Computed values

When the reaction Si-C + H2O → Si-OH + H-C of one molecule with one Si-C bond in H-free amorphous silicon oxycarbide with 9 at.% C (Si42C10O64 model) (for a single site chosen for its low-energy transition state, bond length 2.05 Å, the Si under attack bound to 2 O and 2 C and the departing C to 4 Si, Si–C–Si angles to the bond 100°, 101° and 113°) is calculated with r2SCAN+rVV10 (remark: the glass is a bond-switching model), the calculated Γ-point band gap of the cell before the molecule is introduced is 5.06 eV, the calculated reactant-state energy gap of the cell at the Gamma point (molecule alongside) is 5.03 eV, the calculated zone-center band gap of the transition-state supercell is 3.92 eV and the calculated Eg (supercell, Γ, product state) is 5.09 eV.